First-principles data

Formula, Case, Theory, Remark, C_Q (e²qQ/h) of ¹⁷O [MHz]
"a-InGaZnO₄ (low density, 5.24 g/cc)", "O atom (bonded to 1 In, 1 Ga and 1 Zn; 2.87 Å from the defect) at an O vacancy holding one H (charge -1; as H on metal; the missing O was bonded to 1 Ga and 2 Zn; nearest metals Zn at 1.6 Å, Ga at 1.7 Å, Zn at 2.1 Å, Zn at 2.8 Å and Zn at 3.7 Å)", LAK on r2SCAN geometries, "such values missed their lab check; a learned potential made the glass; it may ionize in a larger cell; metals trap two of the electrons, and in HSE06 such forms are almost never as stable as charge +1", 4.23